First-principles data

formula; space group; functional; result
CsLaIn2Br6; R3; r2SCAN+rVV10; "principal component of the electric field gradient at the cesium site 6.38 ×10²¹ V/m²; (Vxx − Vyy)/Vzz at the Cs site 0.00; magnitude of the Cs quadrupole coupling constant 0.529 MHz; frequency of the uppermost Cs NQR line 0.113 MHz; principal component of the electric field gradient at the lanthanum site 0.85 ×10²¹ V/m²; (Vxx − Vyy)/Vzz at the La site 0.00"
CuI; P3m1; r2SCAN+rVV10 shifted to the HSE06 gap; "direct-transition absorption onset at α = 1 × 10⁴ cm⁻¹ 3.05 eV; calculated optical absorption onset relative to Eg 0.10 eV; direct-transition absorption onset at α = 10 × 10⁴ cm⁻¹ 3.94 eV; direct-transition absorption coefficient α(589 nm) 0.00 per μm; ideal solar cell efficiency for a 0.5 μm thick absorber with direct absorption only 4.0 %"
ZrKRbO3; C2/c; r2SCAN shifted to the HSE06 gap; "long-wavelength refractive index 1.73; electronic dielectric constant 2.99; refractive index at 589 nm 1.76; static electronic birefringence 0.077; Δn(589 nm) 0.081; constringence 40"
TaZrS4; C2/m; r2SCAN+rVV10; "principal component of the electric field gradient at the zirconium site -3.40 ×10²¹ V/m²; (Vxx − Vyy)/Vzz at the Zr site 0.43; magnitude of the Zr quadrupole coupling constant 14.5 MHz; frequency of the uppermost Zr NQR line 4.19 MHz; principal component of the electric field gradient at the tantalum site -12.8 ×10²¹ V/m²; (Vxx − Vyy)/Vzz at the Ta site 0.53"
CuRhSnSe4; Imma; r2SCAN; V/N 21.7 Å^3/atom
Mg2Au6Al; P42/mnm; r2SCAN; "volume-normalized absorption cross section of a small nanosphere in water (400–700 nm) 18 μm²/μm³; volume-normalized absorption cross section of a small nanosphere in water (700–1350 nm) 1.9 μm²/μm³"
PbCs2Br2Cl4; I4/mmm; r2SCAN+rVV10; electron effective mass 0.40 m0
Y3Pd4Si4; Immm; r2SCAN; V/N 17.8 Å^3/atom
SrSbSe2F; P4/nmm; r2SCAN+rVV10; "reflectance dip wavelength 690 nm; R at the reflectance dip 44 %"
Ti3Co20B6; Fm-3m; r2SCAN; compression modulus 238 GPa
CuPdCa2P2; P-6m2; r2SCAN; "stiffness coefficient c11 184 GPa; stiffness coefficient c12 86.6 GPa; stiffness coefficient c13 36.0 GPa; stiffness coefficient c33 112 GPa; stiffness coefficient c44 37.0 GPa"
Ga2V4CN; P-3m1; r2SCAN; D(EF) 0.56 per eV per atom
CuCs2PS4; Fddd; r2SCAN+rVV10; mean energy of the filled sulfur 3p states measured from the valence band edge -3.30 eV
Sn6Ni6Sc; P6/mmm; r2SCAN; "reflectance (λ = 450 nm) 48 %; reflectance (λ = 550 nm) 51 %; reflectance (λ = 633 nm) 50 %; reflectance (λ = 650 nm) 49 %"
AgLi2F6; P42/mnm; r2SCAN shifted to the HSE06 gap; "calculated optical absorption onset relative to Eg 0.35 eV; direct-transition absorption onset at α = 10 × 10⁴ cm⁻¹ 2.50 eV; direct-transition absorption coefficient α(589 nm) 0.00 per μm; ideal solar cell efficiency for a 0.5 μm thick absorber with direct absorption only 9.3 %"
Cd3Te2S; P3m1; r2SCAN shifted to the HSE06 gap+SOC; "calculated optical absorption onset relative to Eg 0.01 eV; direct-transition absorption onset at α = 10 × 10⁴ cm⁻¹ 2.86 eV; direct-transition absorption coefficient α(589 nm) 5.4 per μm; ideal solar cell efficiency for a 0.5 μm thick absorber with direct absorption only 20.0 %"
IrAc2CaO6; P21/c; r2SCAN; "energy separation between the spin-up and spin-down valence band maxima 0.22 eV; CBM offset between the two spin channels 2.73 eV"
C8H8Cl4N4Pt; Cmce; r2SCAN+rVV10; "principal component of the electric field gradient at the chlorine site 29.2 ×10²¹ V/m²; (Vxx − Vyy)/Vzz at the Cl site 0.05; magnitude of the Cl quadrupole coupling constant 57.7 MHz; frequency of the uppermost Cl NQR line 28.9 MHz"
Sn2AuPd2; P-3m1; r2SCAN; "volume-normalized absorption cross section of a small nanosphere in water (400–700 nm) 19 μm²/μm³; volume-normalized absorption cross section of a small nanosphere in water (700–1350 nm) 3.4 μm²/μm³"
MoCo4Ni15; P4/mmm; r2SCAN; "PDOS(EF) of molybdenum 4d orbitals per eV per atom of Mo 1.16; PDOS(EF) of cobalt 3d orbitals per eV per atom of Co 1.54; PDOS(EF) of nickel 3d orbitals per eV per atom of Ni 0.92"
PtIr5Ti6; C2/m; r2SCAN; "avg. Bader charge (Ti) 1.50 e; avg. Bader charge (Ir) -1.51 e; avg. Bader charge (Pt) -1.46 e"
InCuNb; I4mm; r2SCAN; "In 5p PDOS per atom integrated over occupied states 2.4; In 5p-band center vs. EF (occupied states) -3.87 eV"
Rh6La3Sb2; Im-3m; r2SCAN; D(EF) 0.50 per eV per atom
C15H18ClNO2; P21; r2SCAN+rVV10; V/N 8.6 Å^3/atom
Ga3Zr6C2N; C2/m; r2SCAN; "real part of the dielectric constant at a wavelength of 633 nm 1.7; ε2 at 633 nm 21"
Zn4CeSr; Imm2; r2SCAN; "avg. Bader charge (Sr) 1.30 e; avg. Bader charge (Ce) 1.31 e; avg. Bader charge (Zn) -0.65 e"
TlLi2Br3; P-4m2; r2SCAN+rVV10 shifted to the HSE06 gap; "direct-transition absorption onset at α = 1 × 10⁴ cm⁻¹ 4.57 eV; calculated optical absorption onset relative to Eg 0.34 eV; direct-transition absorption onset at α = 10 × 10⁴ cm⁻¹ 4.82 eV; direct-transition absorption coefficient α(589 nm) 0.00 per μm; ideal solar cell efficiency for a 0.5 μm thick absorber with direct absorption only 0.0 %"
NbFeGa; Imma; r2SCAN; "principal component of the electric field gradient at the gallium site 6.37 ×10²¹ V/m²; (Vxx − Vyy)/Vzz at the Ga site 0.43; magnitude of the Ga quadrupole coupling constant 26.4 MHz; frequency of the uppermost Ga NQR line 13.6 MHz"
C6H5OF; P21; r2SCAN+SOC; "valence-band spin splitting 0.00 meV; conduction band spin-splitting energy 0.00 meV"
Sn2In3Fe2Hf4; P2/m; r2SCAN; total DOS at the Fermi energy calculated with SOC 0.33 per eV per atom
CsRb2MgCl5; Immm; r2SCAN+rVV10; V/N 30.9 Å^3/atom
Zn3Ir2; C2/m; r2SCAN; "volume-normalized absorption cross section of a small nanosphere in water (400–700 nm) 14 μm²/μm³; volume-normalized absorption cross section of a small nanosphere in water (700–1350 nm) 4.3 μm²/μm³"